AgC₂NiO₆ (#15) was studied in r2SCAN+U, where its electrons per atom (filled shells, O 2p) equals 4.8 and its band centre from the valence band top (filled shells, O 2p) equals -4.13 eV.